Simulation summary

LDA predicts that Ga replacing Fe (Ga_Fe) in a sheet of iron nickel telluride (Fe2NiTe2) (1 in every 8 substituted) has a DOS near EF (about ±0.4 eV) of 0.849 states/eV per atom, a degree of spin polarisation around EF of -26.04 % and a max. atomic spin moment ms of 2.405 μ_B.

SOGGA gives the La-Ir-Ga compound La5IrGa2 in Pbam, No. 55 a DOS near EF (about ±0.4 eV) of 1.112 states/eV per atom.

r²SCAN+SOC predicts that CdI2-type PdTe2 has a DOS near EF (about ±0.4 eV) of 0.480 states/eV per atom.

r2SCAN predicts that Ta replacing Ti (Ta_Ti) in titanium silicide (TiSi2) in C2/c, No. 15 (1 in every 10 substituted) has a DOS near EF (about ±0.4 eV) of 0.284 states/eV per atom.

MGGAC gives Cu replacing Ni (Cu_Ni) in Sc-Pd-Ni compound ScPd2Ni in P4/mmm, No. 123 (with 25% copper) a DOS near EF (about ±0.4 eV) of 0.526 states/eV per atom, a degree of spin polarisation around EF of -39.85 %, a total spin magnetic moment of the cell of 0.772 μ_B and a max. atomic spin moment ms of 0.364 μ_B.

MGGAC predicts that a neutral Ti-on-Al antisite defect (Ti_Al) in Ti-Ga-Al compound TiGaAl in I4_1/amd, No. 141 (24-atom simulation cell) has a DOS near EF (about ±0.4 eV) of 0.478 states/eV per atom.

HSE12s predicts that L21 Au2InZr has a DOS near EF (about ±0.4 eV) of 0.278 states/eV per atom.

HSE06 gives a neutral Mg-on-Ga antisite (site 1 of 3) in MgGa5 in C2/m (36-atom cell) a DOS near EF (about ±0.4 eV) of 0.325 states/eV per atom.

MS0 gives LaRhCoAs2 in P4/nmm a DOS near EF (about ±0.4 eV) of 0.436 states/eV per atom.

r²SCAN+SOC predicts that indium telluride (InTe) in Fm-3m, No. 225 has a DOS near EF (about ±0.4 eV) of 0.433 states/eV per atom.

vdW-DF3-opt1 predicts that neutral interstitial H (H_i) in barium iridium rhodium boride (BaIrRhB2) in I-4m2, No. 119 (25-atom simulation cell) has a DOS near EF (about ±0.4 eV) of 0.291 states/eV per atom.

LDA gives Se replacing S (Se_S) in platinum rhodium sulfide (PtRh2S4) in I4_1/amd, No. 141 (1 in every 16 substituted) a DOS near EF (about ±0.4 eV) of 0.534 states/eV per atom.

rev-vdW-DF2 gives the neutral Sb vacancy (V_Sb) (4-fold site) in barium platinum antimonide (BaPt2Sb2) in C2/m, No. 12 (40-atom simulation cell) a DOS near EF (about ±0.4 eV) of 0.486 states/eV per atom.

HSE03 predicts that the neutral O vacancy (V_O) (3-fold site) in lanthanum scandium palladium oxide (La2ScPdO6) in C2/m, No. 12 (30-atom simulation cell) (remark: doubtful: the average over energy may be far from the value at the Fermi level itself, and can even change the other way) has a DOS near EF (about ±0.4 eV) of 0.177 states/eV per atom.

vdW-DF3-opt1 gives magnesium iron aluminum silicide (Mg3FeAl9Si5) in P-62m, No. 189 a DOS near EF (about ±0.4 eV) of 0.244 states/eV per atom.

r2SCAN predicts that the Sc-Pd-Cu-Sn compound ScPdCuSn in F-43m, No. 216 has a DOS near EF (about ±0.4 eV) of 0.338 states/eV per atom.

WC gives L12 AlPt3 a DOS near EF (about ±0.4 eV) of 0.605 states/eV per atom.

r²SCAN+rVV10 predicts that scandium cobalt arsenide (Sc2CoAs) in Amm2, No. 38 has a DOS near EF (about ±0.4 eV) of 0.676 states/eV per atom.

rVV10 gives Pt2PdTe4Se2 in Cm a DOS near EF (about ±0.4 eV) of 0.397 states/eV per atom and an E_mix (ref. Pt2PdTe6 and Pt2PdSe6, both P-31m) of 9.549 meV/atom.

PBEsol predicts that a neutral Co-on-Ta antisite (site 2 of 2) in Ta3NbCo12 in P-6m2 (48-atom cell) has a DOS near EF (about ±0.4 eV) of 1.172 states/eV per atom, a degree of spin polarisation around EF of 2.20 % and a max. atomic spin moment ms of 1.179 μ_B.

HSE06 predicts that the neutral Mg vacancy (V_Mg) (next to 10 Mg and 2 Nb) in Mg-Nb-Cu compound Mg14NbCu in P-6m2, No. 187 (48-atom simulation cell) has a DOS near EF (about ±0.4 eV) of 0.392 states/eV per atom.

GFN1-xTB (tight binding) gives Ta substituting for Nb in 3R-NbSe2 in R3m (25% Ta) (remark: doubtful: the cells may differ in a second way, such as a distortion that only some of them made, so their differences needn't come from the stated change) a DOS near EF (about ±0.4 eV) of 1.052 states/eV per atom.

PBEsol predicts that a neutral Mg-on-Ni antisite defect (Mg_Ni) in magnesium nickel fluoride (MgNiF5) in C2/c, No. 15 (28-atom simulation cell) (remark: not the ground state) has a DOS near EF (about ±0.4 eV) of 0.188 states/eV per atom, a degree of spin polarisation around EF of 52.83 %, a total spin magnetic moment of the cell of 2 μ_B and a max. atomic spin moment ms of 0.558 μ_B.

PBEsol predicts that the neutral As vacancy (V_As) (site 2 of 2) in As4Ga5N in Imm2, No. 44 (30-atom simulation cell) has a DOS near EF (about ±0.4 eV) of 0.119 states/eV per atom.